Computed values

- tetragonal Ca₂Au₃ in P4/mbm: DFT-r2SCAN interband ε2 (0.5 eV) 24, interband ε2 (0.75 eV) 18, interband ε2 (1 eV) 31, interband ε2 (1.25 eV) 33, interband ε2 (1.5 eV) 28, interband ε2 (2 eV) 11
- monoclinic Li₃BiI₆ in C2: r²SCAN+rVV10 electron mass (at 3° from [101]) 0.42 m_e, electron mass (along b) 1.9 m_e, electron mass (at 3° from [10−1]) 3.7 m_e
- tetragonal TaCo₂Ir in P4/mmm: DFT-r2SCAN net magnetic moment 0.40 μB per atom
- orthorhombic YTeAt in Pmmn: r²SCAN shifted to the HSE06 gap with spin–orbit coupling calculated onset above band gap 0.73 eV, onset of direct absorption at 10 per μm 2.50 eV, direct absorption at 589 nm 0.50 per μm, efficiency of an ideal solar cell 0.5 μm thick by direct absorption 13.1 %
- hexagonal ScPd₂Al₃ in P6/mmm: DFT-r2SCAN colour CIELAB (L*) 69, colour CIELAB (a*) 7, colour CIELAB (b*) -2, colour CIELAB (C*) 7
- monoclinic SrYAlSe₄ in P2₁/m: r²SCAN+rVV10 energy above hull 72 meV/atom, cohesive energy 4.78 eV/atom, density 4.68 g/cm³
- triclinic Ba₃AgAu in P1̄: DFT-r2SCAN mean Bader charge (Ba) 0.94 e, mean Bader charge (Ag) -1.19 e, mean Bader charge (Au) -1.63 e
- antiperovskite Ti₃InC in Pm3̄m: DFT-r2SCAN electrons per atom (filled shells, Ti 3d) 2.9, band centre from the Fermi level (filled shells, Ti 3d) -2.14 eV, electrons per atom (filled shells, In 5s) 1.2, band centre from the Fermi level (filled shells, In 5s) -6.66 eV, electrons per atom (filled shells, In 5p) 2.7, band centre from the Fermi level (filled shells, In 5p) -2.59 eV